First-principles data

GGA-PBE predicts that Ta3NbN4O4 (Cm) (remark: doubtful) has a CBM effective mass of 1.52 m_e.
GGA-PBE predicts that Ba2ZrFeO6 (Fm-3m, cubic) (at 6 GPa) (remark: doubtful) has a mean atomic volume of 12.8 Å³ per atom.